{"formula": "(11-20) Al3AgTi2 surface", "sg": "P3m1, No. 156", "case": "5.8 Å film", "xc": "PET-OMat-S (machine-learned potential)", "surface energy γ [J/m^2]": 1.24}
{"formula": "(101) AgZr5 surface", "sg": "P4/mmm, No. 123", "case": "9.2 Å film", "xc": "PBEsol", "surface energy γ [J/m^2]": 1.86}
{"formula": "(110) AlPdCoSc surface", "sg": "F-43m, No. 216", "case": "8.7 Å film", "xc": "mBEEF", "remark": "doubtful: it includes the strain energy of another functional's geometry", "surface energy γ [J/m^2]": 1.64}
{"formula": "(11-20) hexagonal C40 titanium disilicide surface", "case": "8.6 Å film", "xc": "vdW-DF2", "remark": "doubtful: it includes the strain energy of another functional's geometry", "surface energy γ [J/m^2]": 1.42}